Calculated properties

PET-OMat-S (machine-learned potential) gives Ca₆SnSe₂S₆ [Fm-3m] a bulk modulus of 47 GPa.